Q: What does rev-vdW-DF2//r2SCAN+rVV10 give for the reaction Al(Me2amd)3* → Al vacancy + Al(Me2amd)3(g) (Me2amd = N,N'-dimethylacetamidinate) at a top Al atom (originally bonded to 3 O and 3 F) on fluorinated α-phase Al2O3(0001) with 15.3 F per square nanometre (1.37 nm² cell) (remark: not checked against measurements; a state may be metastable)?
A: The E_des(etch product) is 0.77 eV.

Task: estimate the rev-vdW-DF2//r2SCAN+rVV10 result for the reaction Hf(Me2amd)3* + F* → Hf vacancy + HfF(Me2amd)3(g) (Me2amd = N,N'-dimethylacetamidinate) at a top Hf atom (originally bonded to 6 F) on HfF4(100) (1.52 nm² cell) (remark: not checked against measurements; a state may be metastable).
Answer: E_des(etch product) 3.15 eV

Task: estimate the RPBE//r2SCAN+rVV10 result for the reaction Mg(OCH3)* + F* → Mg vacancy + MgF(OCH3)(g) at a top Mg atom (originally bonded to 5 F) on MgF2(110) (1.58 nm² cell) (remark: not checked against measurements).
Answer: E_des(etch product) 4.15 eV

Q: What does rev-vdW-DF2//r2SCAN+rVV10 give for the reaction Al(hfac)3* → Al vacancy + Al(hfac)3(g) at a top Al atom (originally bonded to 5 F) on α-AlF3(11-20) (1.39 nm² cell) (remark: not checked against measurements; a state may be metastable)?
A: The E_des(etch product) is 2.25 eV.

Q: What does HSE06-D3(BJ)//r2SCAN+rVV10 give for the reaction HfCl4* → Hf vacancy + HfCl4(g) at a top Hf atom (originally bonded to 5 F and 1 O) on amorphous HfO2 with 6.7 F per nm² (1.19 nm² cell) (remark: not checked against measurements; a state may be metastable; one patch of a glass that a learned potential made; the surface is metastable, as it has a lower form)?
A: The E_des(etch product) is 4.11 eV.

Task: estimate the HSE06-D3(BJ)//r2SCAN+rVV10 result for the reaction Hf(TMEDA)* + 4 F* → Hf vacancy + HfF4(TMEDA)(g) (TMEDA = tetramethylethylenediamine) at a top Hf atom (originally bonded to 6 F) on amorphous-phase HfF4 (1.39 nm² cell) (remark: not checked against measurements; one site of one small amorphous model).
Answer: E_des(etch product) 2.93 eV

Task: estimate the RPBE//r2SCAN+rVV10 result for the reaction La(CO)* + 3 Cl* → La vacancy + LaCl3(CO)(g) at a top La atom (originally bonded to 8 Cl) on LaCl3(10-10) (1.96 nm² cell) (remark: not checked against measurements).
Answer: E_des(etch product) 2.05 eV

Q: What does RPBE//r2SCAN+rVV10 give for the reaction Zn(PMe3)2* + 2 F* → Zn vacancy + ZnF2(PMe3)2(g) at a top Zn atom (originally bonded to 4 F and 1 O) on fluorinated wurtzite ZnO(10-10) with 11.9 F/nm² (1.34 nm² cell) (remark: not checked against measurements; a state may be metastable; the surface is metastable, as it has a lower form)?
A: The E_des(etch product) is 1.20 eV.

Q: What does HSE06-D3(BJ)//r2SCAN+rVV10 give for the reaction Hf(CO)2* + 4 F* → Hf vacancy + HfF4(CO)2(g) at a top Hf atom (originally bonded to already come out onto the surface, 6.3 Å from its site, and has 6 F) on fluorinated m-HfO2(-111) with 18.3 F/nm² (in a rebuilt form of the surface, 1.31 nm² cell) (remark: not checked against measurements; the surface has many rebuilt forms, and lower ones may exist; the surface is metastable, as it has a lower form)?
A: The E_des(etch product) is 2.73 eV.

Task: estimate the rev-vdW-DF2//r2SCAN+rVV10 result for the reaction Al(Me2amd)* + 2 F* → Al vacancy + AlF2(Me2amd)(g) (Me2amd = N,N'-dimethylacetamidinate) at a top Al atom (originally bonded to 4 F and 2 O) on amorphous-phase AlOF (in a rebuilt form of the surface, 1.39 nm² cell) (remark: not checked against measurements; one site of one small amorphous model).
Answer: E_des(etch product) 4.66 eV

Q: What does HSE06-D3(BJ)//r2SCAN+rVV10 give for the reaction Ga(py)2* + 3 F* → Ga vacancy + GaF3(py)2(g) (py = pyridine) at a top Ga atom (originally bonded to 5 F) on GaF3(01-12), fivefold site (2.01 nm² cell) (remark: not checked against measurements; a state may be metastable)?
A: The E_des(etch product) is 3.56 eV.

Task: estimate the rev-vdW-DF2//r2SCAN+rVV10 result for the reaction Mg(en)* + 2 Cl* → Mg vacancy + MgCl2(en)(g) (en = ethylenediamine) at a top Mg atom (originally bonded to 5 Cl) on MgCl2(10-14) (1.56 nm² cell) (remark: not checked against measurements).
Answer: E_des(etch product) 2.72 eV